DFT results

## CsLiZrF6 [P312], (11-20) surface, 8.2 Å film
DFT (r2SCAN) results
electron affinity (EA): 2.41 eV